{"formula": "Mo4W5Nb", "sg": "P4/mmm", "xc": "r2SCAN meta-GGA", "lattice parameter a [Å]": 3.170, "lattice parameter c [Å]": 15.89, "theoretical density [g/cm3]": 14.51, "mean nearest-neighbour distance [Å]": 2.740, "minimum distance between any two atoms [Å]": 2.732}
{"formula": "Pt2Ti2Mg", "sg": "P4/mbm", "xc": "r2SCAN meta-GGA", "lattice parameter a [Å]": 7.418, "lattice parameter c [Å]": 3.064, "theoretical density [g/cm3]": 10.05, "mean nearest-neighbour distance [Å]": 2.670, "minimum distance between any two atoms [Å]": 2.615}
{"formula": "WRb2F4Cl2", "sg": "C2/m", "xc": "r2SCAN meta-GGA", "lattice parameter a [Å]": 12.12, "unit-cell edge length b [Å]": 6.276, "lattice parameter c [Å]": 5.071}
{"formula": "Zn2HgMg3S6", "sg": "Cm", "case": "substitutional In impurity at the Mg site (In_Mg) (site 2 of 3), substitution level 1/9", "xc": "r2SCAN meta-GGA", "lattice parameter a [Å]": 14.86, "unit-cell edge length b [Å]": 3.980, "lattice parameter c [Å]": 9.458, "avg. dopant–NN distance (4 neighbors) [Å]": 2.604, "relative variation of the volume per atom [%]": 1.695}
{"formula": "Ti5Ge3", "sg": "Fmmm", "xc": "r2SCAN meta-GGA", "lattice parameter a [Å]": 9.401, "unit-cell edge length b [Å]": 9.401, "lattice parameter c [Å]": 11.59}
{"formula": "lead diselenide", "sg": "I4/mcm", "case": "substitutional Lu impurity at the Pb site (Lu_Pb), 6.25% Lu doping", "xc": "r2SCAN meta-GGA", "lattice parameter a [Å]": 6.473, "lattice parameter c [Å]": 7.749, "avg. dopant–NN distance (8 neighbors) [Å]": 2.969, "relative variation of the volume per atom [%]": -0.821}
{"formula": "SnAlAgSe4", "sg": "I-4", "xc": "HSE06 hybrid DFT", "lattice parameter a [Å]": 6.016, "lattice parameter c [Å]": 10.72}
{"formula": "γ′-trinickel aluminide", "sg": "Pm-3m", "case": "substitutional Mg impurity at the Ni site (Mg_Ni), substitution level 1/24", "xc": "DFT (PBEsol)", "lattice parameter a [Å]": 3.540, "avg. dopant–NN distance (12 neighbors) [Å]": 2.558, "relative variation of the volume per atom [%]": 1.736}
{"formula": "Co3NbTi2", "sg": "Imma", "xc": "r2SCAN meta-GGA", "lattice parameter a [Å]": 4.069, "unit-cell edge length b [Å]": 6.571, "lattice parameter c [Å]": 11.75, "theoretical density [g/cm3]": 7.726, "mean nearest-neighbour distance [Å]": 2.505, "minimum distance between any two atoms [Å]": 2.460}
{"formula": "AlGaIn2Te4", "sg": "I-42m", "case": "substitutional Cd impurity at the In site (Cd_In), substitution level 1/8", "xc": "r2SCAN meta-GGA", "lattice parameter a [Å]": 8.512, "lattice parameter c [Å]": 6.781, "relative variation of the volume per atom [%]": -1.396}
{"formula": "Ga6P3As2Sb", "sg": "Pmm2", "xc": "r2SCAN meta-GGA", "lattice parameter a [Å]": 3.985, "unit-cell edge length b [Å]": 3.985, "lattice parameter c [Å]": 16.90}
{"formula": "BaPd5Ga2", "sg": "Immm", "case": "Pt substituting for Pd (9-fold site), 1 in 20", "xc": "r2SCAN meta-GGA", "lattice parameter a [Å]": 4.035, "unit-cell edge length b [Å]": 7.109, "lattice parameter c [Å]": 10.34, "avg. dopant–NN distance (9 neighbors) [Å]": 2.804, "relative variation of the volume per atom [%]": -0.019}
{"formula": "V2TaHfGe2", "sg": "P4mm", "case": "substitutional Sc impurity at the Hf site (Sc_Hf), substitution level 1/4", "xc": "r2SCAN meta-GGA", "lattice parameter a [Å]": 3.628, "lattice parameter c [Å]": 7.181, "avg. dopant–NN distance (5 neighbors) [Å]": 2.688, "relative variation of the volume per atom [%]": 0.124}
{"formula": "Al3Pt2", "sg": "P-3m1", "case": "substitutional Si impurity at the Pt site (Si_Pt), substitution level 1/18", "xc": "r2SCAN meta-GGA", "lattice parameter a [Å]": 4.232, "lattice parameter c [Å]": 5.161, "avg. dopant–NN distance (11 neighbors) [Å]": 2.746, "relative variation of the volume per atom [%]": 0.424}
{"formula": "SnIn2La", "sg": "P4/mmm", "case": "substitutional Ba impurity at the La site (Ba_La), substitution level 1/8", "xc": "r2SCAN meta-GGA", "lattice parameter a [Å]": 4.739, "lattice parameter c [Å]": 4.936, "avg. dopant–NN distance (12 neighbors) [Å]": 3.449, "relative variation of the volume per atom [%]": 1.462}
{"formula": "Sn2Zr6O", "sg": "P4/mnc", "case": "substitutional Ti impurity at the Zr site (Ti_Zr) (13-fold site), substitution level 1/24", "xc": "r2SCAN meta-GGA", "lattice parameter a [Å]": 6.131, "lattice parameter c [Å]": 9.539, "d_avg (doped site to nearest atom) [Å]": 2.278, "relative variation of the volume per atom [%]": -0.742}